Compound	System	Method	Remark	Result
(101̄0)-oriented AlN whose outermost Al atoms each carry one OH and whose outermost N atoms each carry one H	F atom (in F6W; bonded to W; one of 4 alike) of reacted WF6 (turned into F6OW (with O from the slab, on Al)), adsorbate coverage of 1.08 per nm²	r2SCAN on r2SCAN+rVV10 geometries	the surface is metastable, as it has a lower form; other products may be lower	Bader charge on F in the ground state -0.61 e; Bader charge on F in the core-hole state, including the charge of the hole 0.05 e; screening electrons gained by the adsorbate with the core hole (Bader count, which overstates charge transfer) 0.19; highest minus lowest initial-state F 1s core-level shift (CLS) among like atoms 0.44 eV
a-Si₃N₄ with 4.3 F/nm² and 4.3 NH/nm²	F atom (in F5W; bonded to W; one of 5 alike) of reacted WF6 (split into F5W (on N) and F (on Si)), adsorbate coverage of 0.86 per nm²	r2SCAN on r2SCAN+rVV10 geometries	one small patch, and a learned potential made the glass; the surface is metastable, as it has a lower form; other products may be lower; less sure, as electrons probably drifted into a level that the hole pulls down	Bader charge on F in the core-hole state, including the charge of the hole 0.06 e; screening electrons gained by the adsorbate with the core hole (Bader count, which overstates charge transfer) 0.30
C-type Sc₂O₃	F atom occupying an O lattice site neighboring an O vacancy, charge -3, atom: F with 4 Sc at 2.15 to 2.53 Å and 5 O at 2.69 to 2.78 Å, part of the defect	r²SCAN	leaves out electrons in basins with no nucleus	ground-state Bader charge of F -0.85 e
Si(100)-(2×1):H,NH₂ with one of each on every dimer and all NH₂ along the same edge of the row	F atom (bonded to Si of the surface; one of 3 alike) of reacted NF3 (split into N (on Si) and 3 × F (on Si)), adsorbate coverage of 0.85 per nm²	r2SCAN on r2SCAN+rVV10 geometries	other products may be lower	Bader charge on F in the ground state -0.86 e; Bader charge on F in the core-hole state, including the charge of the hole -0.04 e; screening electrons gained by the adsorbate with the core hole (Bader count, which overstates charge transfer) 0.20; highest minus lowest initial-state F 1s core-level shift (CLS) among like atoms 0.48 eV